| formula | symmetry | case | theory | remark | smallest-magnitude principal value of the ³¹P hyperfine tensor [MHz] | ³¹P hyperfine parameter Ayy (principal value of intermediate magnitude) [MHz] | largest-magnitude eigenvalue of A(³¹P) [MHz] |
|---|---|---|---|---|---|---|---|
| zinc-blende InP | F-43m | Fe on In's site, charge -1, spin 2, about D2d symmetry, nucleus: P with 4 In at 2.56 to 2.57 Å, 6.42 Å from the atom with the most spin, mean of 4 alike | HSE06 | the isotropic part lacks core polarization | 3.69 | 3.76 | 5.70 |
| zinc-blende GaP | F-43m | Nb on Ga's site, charge +1, spin 1/2, about D2d symmetry, nucleus: P with 4 Ga at 2.35 to 2.37 Å, 5.94 Å from the atom with the most spin, mean of 4 alike | HSE06 | the isotropic part lacks core polarization | -0.67 | -0.68 | -2.75 |